Simulation summary

a substrate-free HfO2 film with a thickness of 6 cation layers, cut parallel to the (001) plane of the polar Pca21 crystal (polar axis c, 1×2 cell, with 2 × (OH⁻ added on the positive face and H⁺ added on the negative face), doped with 1 Y for Hf and 1 interstitial H per 52 Å² cell, dopants in the outermost cation layer at the polarization's negative face) was studied in r2SCAN+rVV10 (remark: not checked against measurements), where its mean effective coordination number of Y equals 5.1, its mean bond length of Y equals 2.246 Å, its mean Bader charge of Y equals 2.25 e, its shortest distance from Y to H equals 3.21 Å and its mean change in the bond vectors far from the dopants equals 0.01 Å.